DFT results

1. gas-phase dissociation iBu → CH3CH(CH)CH3 + H, parent molecule: isobutyl radical: PBE0-D3(BJ)//ωB97X-D3(BJ) (remark: not checked against measurements) bond dissociation energy at 0 K 4.49 eV
2. the gas-phase dissociation GaCl(OH)2 → GaCl(OH) + OH: B2GP-PLYP-D3(BJ)//ωB97X-D3(BJ) (remark: not checked against measurements) bond dissociation energy at 0 K 4.30 eV
3. gas-phase dissociation BMe3(PH3) → BMe2(PH3) + CH3: PBE0-D3(BJ)//ωB97X-D3(BJ) (remark: not checked against measurements) bond dissociation energy at 0 K 3.38 eV
4. gas-phase dissociation BMe2(StBu) → BMe(StBu) + CH3: B2GP-PLYP-D3(BJ)//ωB97X-D3(BJ) (remark: not checked against measurements) bond dissociation energy at 0 K 4.09 eV
5. the gas-phase dissociation IrH(PF3)4 → IrH(PF3)3 + PF3: PBE0-D3(BJ)//ωB97X-D3(BJ) (remark: not checked against measurements) bond dissociation energy at 0 K 1.95 eV
6. the gas-phase dissociation W(CO)(PH3) → W(CO) + PH3: PBE0-D3(BJ)//ωB97X-D3(BJ) (remark: not checked against measurements; a ground state's spin is unsure) bond dissociation energy at 0 K 1.47 eV
7. SiCl₃ + NiPr₂ dissociation channel of the isolated SiCl₃(NiPr₂) molecule: PBE0-D3(BJ)//ωB97X-D3(BJ) (remark: not checked against measurements) bond dissociation energy at 0 K 3.90 eV
8. the gas-phase dissociation FeCpMe(CO) → FeMe(CO) + Cp: ωB97M-V//ωB97X-D3(BJ) (remark: not checked against measurements) bond dissociation energy at 0 K 3.00 eV
9. reaction ReF₄(g) → ReF₃(g) + F(g): ωB97M-V//ωB97X-D3(BJ) (remark: not checked against measurements) bond dissociation energy at 0 K 4.56 eV
10. the gas-phase dissociation Ir(C2H4)(CO) → Ir(CO) + C2H4: B2GP-PLYP-D3(BJ)//ωB97X-D3(BJ) (remark: not checked against measurements) bond dissociation energy at 0 K 1.71 eV
11. the gas-phase dissociation MnI(CO)2 → Mn(CO)2 + I: CCSD(T)//ωB97X-D3(BJ) (remark: not checked against measurements; spin-contaminated) bond dissociation energy at 0 K 3.04 eV
12. SiH₂ + AsH₃ dissociation channel of the isolated SiH₂(AsH₃) molecule: ωB97M-V//ωB97X-D3(BJ) (remark: not checked against measurements) bond dissociation energy at 0 K 0.72 eV